Within r²SCAN, Ga2PtNiCo2Mn2 (space group P-4m2, no. 115) is found to have a volume per atom of 12.6 Å³/atom.